Calculated properties

Compound  Space group  Case  Theory  Result
LaCo4Ru  Cmmm, No. 65  (0 1 1) face  DFT (PBEsol)  vacuum work function 3.7 eV
Li2MnGe  I4/mmm, No. 139  -  r2SCAN meta-GGA  incompressibility 45 GPa
Sc2CrMoN5  P63/mmc  -  r2SCAN meta-GGA  E_form -1.0 eV/atom
La3AcAl4O12  I4/mmm, No. 139  -  the RPA on the volume (on r²SCAN's orbitals)  V_RPA 11.03 Å³/atom
Fe3S2Cl5  Imm2  -  r²SCAN+U+rVV10  largest local moment 3.79 Bohr magnetons; magnetization 0.00 T; energetic preference for ferromagnetism over the lowest-lying alternative ordering -226 meV per magnetic atom
CoPtGa2Te6  P21/m, No. 11  -  r²SCAN+rVV10  density 7.06 g cm⁻³; signed distance to the hull of all other phases (positive above) 24 meV per atom; atomisation energy per atom 3.56 eV/atom; N(E_F) 0.21 per eV per atom
Ca2ScOsO6  P21/c, No. 14  -  r2SCAN meta-GGA  net spin moment 0.0 μB/atom
In2WO3  P1, No. 1  -  r2SCAN meta-GGA  net spin moment 0.0 μB/atom